{"formula": "MgZr5In6", "sg": "P-1", "case": "neutral Zr vacancy (next to 8 In, 1 Mg and 3 Zr), 24-atom cell", "xc": "r2SCAN+SOC", "density of states within about 0.4 eV of the Fermi level [states/eV per atom]": 0.530}
{"formula": "(11-20) BiIr2O6 surface", "sg": "P-31m", "case": "d_slab = 10.6 Å", "xc": "DFT-HSE06", "remark": "not the ground state; doubtful", "calculated band gap [eV]": 0.44}
{"formula": "Cs5F4Cl", "sg": "C2/m", "case": "(100) surface, 12.5 Å film", "xc": "PET-MAD-S 1.6 (machine-learned potential)", "surface energy [J/m²]": 0.22}
{"formula": "(11-20) AgAuPdLa surface", "sg": "R3m", "case": "d_slab = 6.9 Å", "xc": "r2SCAN+SOC", "density of states within about 0.2 eV of the Fermi level [states/eV per atom]": 0.464}